DFT results

Calculations on InGa2Sb3 [P6_3mc] with r2SCAN0 yield a calculated smallest valence-to-conduction band gap at the same k-point of 1.053 eV. With DFT (PBEsol), we obtain for K2Ag2TiS4 [C222] a polycrystalline shear wave velocity of 1.522 km/s and a Debye temperature from elastic wave velocities of 176.5 K. With r2SCAN meta-GGA, we obtain for ZrNiSb [P6_3mc] (at the lattice parameters of TiNiSb) an average distance from each atom to its closest neighbor of 2.559 angstrom and an avg. NN distance at the Zr site (14 neighbors) of 2.987 angstrom. Calculations on La2Br4ICl [Amm2] (applied [010]–[100] shear of +2.4%) with M05 yield a calculated bandgap of 4.35 eV.